Formula & Symmetry & Case & Functional & Remark & Result \\
\hline
InGaZnO$_4$ & P2/m & vacancy–W defect pair (V$_{In}$–W$_{In}$), Ga and Zn ordered in rows, charge +1, spin 1/2, on the In site with 6 O at a mean 2.19 Å and the In site with 6 O at a mean 2.19 Å, about C1 symmetry, nucleus: In with 6 O at 2.12 to 2.25 Å, 2.22 Å from the atom with the most spin & PBEsol on HSE06 geometries & - & e²Qq/h of ¹¹⁵In 148 MHz; site spin magnetisation (Voronoi-cell integration) -0.004 electrons \\
bixbyite In2O3 & Ia-3 & S on O's site, charge +3, spin 1/2, about C1 symmetry, nucleus: In with 5 O at 2.07 to 2.25 Å and 1 S at 2.63 Å, 2.63 Å from the atom with the most spin & HSE & this charge is never the stable one & e²Qq/h of ¹¹⁵In 235 MHz; quadrupole asymmetry parameter 0.23; site spin magnetisation (Voronoi-cell integration) -0.002 electrons; PAW-sphere s spin population of the atom -0.004 electrons; atomic p spin population ρ$_p$ (PAW sphere) -0.004 electrons; d-projected spin magnetization within the atom's PAW sphere 0.003 electrons \\